Computed values

Crystal & Case & Method & Remark & Isotropic component of the aluminum-27 hyperfine interaction [MHz] & ²⁷Al dipolar hyperfine coupling b (A_∥ = a_iso + 2b) [MHz] \\
\hline
wurtzite aluminum nitride & Ga–Li complex (GaAl–LiAl), charge +1, spin 3/2, about Cs symmetry, nucleus: Al with 4 N at 1.87 to 1.89 Å, 3.81 Å from the atom with the most spin, mean of 2 alike & PBEsol on HSE06 geometries & the isotropic part lacks core polarization & -6.91 & 0.42 \\
α-aluminum oxide & Zr–Zr complex (ZrAl–ZrAl), charge +1, spin 1/2, about D3 symmetry, nucleus: Al with 6 O at 1.83 to 2.01 Å, 3.51 Å from the atom with the most spin, mean of 6 alike & PBEsol on HSE06 geometries & the isotropic part lacks core polarization & 2.56 & 0.40 \\